Calculated properties

When a Ge$_{\mathrm{Si}}^{0}$ center (site 1 of 2) in monoclinic Sn$_{3}$Ge$_{3}$Si (Cm, No. 8) (42-atom cell) is calculated with hybrid DFT (HSE06), the computed gap between filled and empty levels is 0.083 eV. When a Cl$_{\mathrm{O}}$ center (site 1 of 4) in monoclinic Rb$_{2}$Se$_{2}$O$_{7}$ (C2/c, No. 15) (1 in 28) is calculated with DFT (r2SCAN), the computed gap between filled and empty levels is 1.324 eV. When a P$_{\mathrm{Ge}}$ center (site 2 of 8) in monoclinic Sn$_{5}$Si$_{3}$Ge$_{8}$ (Pm, No. 6) (12.5% P) is calculated with optB88-vdW, the computed gap between filled and empty levels is 0.000 eV. When a Ta$_{\mathrm{Mo}}$ center (site 2 of 3) in monoclinic Mo$_{3}$WS$_{2}$Se$_{6}$ (Pm, No. 6) (1 in 6) is calculated with M06-SX, the computed gap between filled and empty levels is 0.000 eV. We ran optB86b-vdW on a P$_{\mathrm{In}}^{0}$ center in tetragonal Al$_{2}$In$_{2}$PAs$_{3}$ (P-4m2, No. 115) (32-atom cell) and found that its computed gap between filled and empty levels is 0.079 eV. We ran hybrid DFT (HSE06) on S substituting for Se in a sheet of CoSe (1 in 18) and found that its computed gap between filled and empty levels is 0.000 eV. When a neutral Ga vacancy (site 2 of 3) in InGa3AsSb3 (Pmm2) (32-atom cell) is calculated with SOGGA11, the computed gap between filled and empty levels is 0.000 eV. We ran DFT-PBEsol on a neutral N interstitial in TiTe (I41md) (36-atom cell) and found that its computed gap between filled and empty levels is 0.000 eV. When an Y$_{\mathrm{Sr}}$ center in antiperovskite SnSr$_{3}$O (Pm-3m, No. 221) (1 in 21) is calculated with hybrid DFT (HSE06), the computed gap between filled and empty levels is 0.000 eV. When a Cl$_{\mathrm{S}}$ center (site 3 of 3) in trigonal PtZrS$_{3}$Se (P3m1, No. 156) (1 in 12) is calculated with r²SCANh, the computed gap between filled and empty levels is 0.000 eV. When a Ga$_{\mathrm{Na}}^{0}$ center (12-fold site) in monoclinic GaNa$_{5}$Ge$_{2}$ (P2$_{1}$/m, No. 11) (32-atom cell) is calculated with DFT (LDA), the computed gap between filled and empty levels is 0.000 eV. When a Sn$_{\mathrm{Ge}}^{0}$ center (site 3 of 3) in monoclinic SnGe$_{3}$Si$_{12}$ (Cm, No. 8) (48-atom cell) is calculated with BEEF-vdW, the computed gap between filled and empty levels is 0.102 eV. When tetragonal PdCa$_{3}$Ba (I4mm, No. 107) is calculated with hybrid DFT (HSE06), the computed gap between filled and empty levels is 0.000 eV. We ran hybrid DFT (HSE06) on Rb2PuCl6 (P-3m1) and found that its computed gap between filled and empty levels is 2.960 eV and its largest spin moment on one atom is 4.241 μB. We ran r²SCAN0 on Cr substituting for Mg (site 1 of 2) in β-MgMoO4 (C2/m) (1 in 4) and found that its computed gap between filled and empty levels is 2.946 eV, its net spin moment of the cell is 4 μB and its largest spin moment on one atom is 3.321 μB. When Al substituting for Pb in Na2CdPbO4 (P2/m) (1 in 4) is calculated with hybrid DFT (HSE06), the computed gap between filled and empty levels is 0.301 eV, the net spin moment of the cell is 1 μB and the largest spin moment on one atom is 0.296 μB. We ran DFT-PBEsol on K4Y2Sb2Se7I (P1) (middle pair) and found that its computed gap between filled and empty levels is 0.472 eV. We ran DFT-PBEsol on an Al$_{\mathrm{Ge}}$ center (site 2 of 2) in rhombohedral Ge$_{2}$ZrTiO$_{6}$ (R3m, No. 160) (1 in 6) and found that its computed gap between filled and empty levels is 0.538 eV. When a vanadium substitutional on Ti in orthorhombic potassium metatitanate (K$_{2}$TiO$_{3}$) (Cmcm, No. 63) (1 in 6) is calculated with DFT (r2SCAN), the computed gap between filled and empty levels is 1.593 eV. When a neutral P vacancy (site 3 of 4) in In2Ga5P4As3 (Cm) (28-atom cell) is calculated with DFT (LDA), the computed gap between filled and empty levels is 0.000 eV. We ran r²SCAN-L on a P$_{\mathrm{Mg}}$ center in calcium titanate-type magnesium aluminium oxide (10% P) and found that its computed gap between filled and empty levels is 1.851 eV. We ran DFT-PBEsol on In substituting for Hg (site 3 of 3) in Hg3ZnTe4 (R3m) (1 in 12) and found that its computed gap between filled and empty levels is 0.000 eV. We ran HSE06+D3(BJ) on Sb substituting for S (site 2 of 3) in In2S3 (P1) (1 in 21) and found that its computed gap between filled and empty levels is 0.745 eV, its net spin moment of the cell is 1 μB and its largest spin moment on one atom is 0.311 μB. We ran rVV10 on a V$_{\mathrm{In}}^{0}$ center (site 1 of 3) in trigonal Ga$_{5}$In$_{3}$Se$_{6}$S$_{2}$ (P3m1, No. 156) (48-atom cell) and found that its computed gap between filled and empty levels is 0.000 eV. We ran r²SCAN+D3(BJ) on Ag substituting for Sb (3-fold site) in Sb2AsS2 (C2/m) (1 in 12) and found that its computed gap between filled and empty levels is 0.060 eV. When monoclinic GaNaAs (C2/m, No. 12) is calculated with DFT-PBEsol, the computed gap between filled and empty levels is 0.081 eV. When a Ge$_{\mathrm{Si}}^{0}$ center (site 3 of 9) in monoclinic SnGe$_{2}$Si$_{13}$ (Cm, No. 8) (32-atom cell) is calculated with GFN1-xTB (tight binding), the computed gap between filled and empty levels is 0.082 eV. When a neutral Sn interstitial in Sn5Ge10Si (P3m1) (48-atom cell) is calculated with optB88-vdW, the computed gap between filled and empty levels is 0.000 eV. When a V$_{\mathrm{Pb}}^{0}$ center (site 2 of 4) in orthorhombic Sn$_{2}$Pb$_{4}$S$_{3}$Se$_{3}$ (Pmm2, No. 25) (24-atom cell) is calculated with DFT-PBEsol, the computed gap between filled and empty levels is 0.000 eV. When a Pb$_{\mathrm{In}}$ center (5-fold site) in rhombohedral In$_{2}$Mg$_{3}$O$_{6}$ (R3m, No. 160) (1 in 6) is calculated with hybrid DFT (HSE06), the computed gap between filled and empty levels is 0.000 eV. When a Mn$_{\mathrm{i}}^{0}$ center in triclinic MnI$_{4}$ (P-1, No. 2) (30-atom cell) is calculated with HISS (remark: doubtful: the k-mesh, or the interpolation on it, may be too coarse), the computed gap between filled and empty levels is 0.119 eV. When a Ta$_{\mathrm{As}}^{0}$ center (5-fold site) in monoclinic tantalum diarsenide (TaAs$_{2}$) (C2/m, No. 12) (36-atom cell) is calculated with hybrid DFT (HSE06), the computed gap between filled and empty levels is 0.000 eV.